SevenNet-l3i5+D3(BJ) (machine-learned potential) gives orthorhombic BiCa8As3O2 (Amm2) an E_f of -1.7 eV per atom. PET-OMat-S (machine-learned potential) gives a (100)-oriented monoclinic NiRuGeSi surface (P21) (film 4.6 angstroms in thickness) a specific surface energy of 1.8 J m-2. BLYP gives a neutral missing hydrogen atom in tetragonal K3H2F (I4/mmm) (cell size N_atoms = 30) a total spin magnetic moment of the cell of 1.001 Bohr magnetons and a largest local spin magnetic moment μ_spin of 0.018 Bohr magnetons. HSE06 gives a (100)-oriented tetragonal HfCuP2 surface (P4/nmm) (film 10.6 angstroms in thickness) a density of electronic states g(E) within roughly 0.2 eV on either side of the Fermi level of 0.289 states/eV per atom.